formula & symmetry & theory & result \\
\hline
YNbN$_2$ & No. 194 & PET-OMAD-S (machine-learned potential) & average volume per atom 11.9 A^3/atom \\
Mg$_2$Ti$_2$Au$_2$AgZn & No. 115 & HSE06 hybrid DFT & calculated band-gap energy 0.00 eV \\
KNaCu2Se2 & P-3m1 & PET-OMAD-S+D3(BJ) (machine-learned potential) & elastic stiffness coefficient c$_{44}$ 23.07 GPa; ν$_H$ 0.244; polycrystalline longitudinal elastic wave velocity v$_l$ 4.231 km/s; speed of sound (shear waves, polycrystal) 2.461 km/s; Debye temperature from elastic wave velocities 299.8 K \\
RbCa$_2$Cl$_5$ & No. 71 & HSE06 hybrid DFT & wavenumber of the lowest-lying optical phonon at the Brillouin zone centre (negative if imaginary) 33.62 1/cm \\
Ni$_8$Ga & No. 139 & r2SCAN meta-GGA & wavenumber of the lowest-lying optical phonon at the Brillouin zone centre (negative if imaginary) 163.4 1/cm \\
SSe₂Sn₂Te & Cm, no. 8 & optPBE-vdW & effective mass of electrons 0.51 m_e \\
Zr$_4$GeC$_2$P & No. 187 & HISS & DOS within ~0.2 eV of E$_F$ 0.261 states/eV per atom \\
V$_5$Fe & No. 65 & PBEsol+DMFT & largest paramagnetic-state d-shell local moment at long times 0.234 Bohr magnetons; instantaneous d-shell moment (maximum over sites) 1.889 Bohr magnetons; mass enhancement factor 1.291 \\